- L21 InMnNi2, (001) plane strained biaxially by -2.4%, remaining dimensions unchanged: optB86b-vdW calculated band gap Eg 0.0 eV